First-principles data

According to r²SCAN, CaAl2O4 [P2/c] has a rigidity modulus of 58 GPa and a Young's modulus of 155 GPa.